{"compound": "K3InBr4", "space_group": "#139", "system": "(100) surface, 9.8 Å thick", "method": "HSE03", "ionization potential [eV]": 5.05}